Calculated properties

According to HSE06 (partly with r²SCAN force constants) + T-matrix and Boltzmann transport, substitutional Fe on the Si site ($\mathrm{Fe_{Si}}$) in zinc-blende SiC (q = +1, 1 unpaired spin, defect density 1e20 cm⁻³, without phonon-carrier scattering) (remark: the same calculation in r2SCAN missed its lab check on dopants that give free carriers; leaves out scattering by the defect's spin or reorientation; from a small supercell, whose images affect the defect strongly) has a mean phonon-defect scattering rate from the mass change alone (2 THz) of 0.070 ns⁻¹, a mean phonon-defect scattering rate from the mass change alone (3 THz) of 0.42 ns⁻¹, a mean phonon-defect scattering rate from the mass change alone (4 THz) of 1.7 ns⁻¹, a mean phonon-defect scattering rate from the mass change alone (6 THz) of 21 ns⁻¹, a mean phonon-defect scattering rate from the mass change alone (8 THz) of 96 ns⁻¹ and a mean phonon-defect scattering rate from the mass change alone (12 THz) of 41 ns⁻¹.